We ran LDA+U on GeSiO4 [Cmmm] (using the SnSiO4 cell parameters) (remark: without LO-TO splitting) and found that its highest Γ-point phonon frequency is 728 1/cm.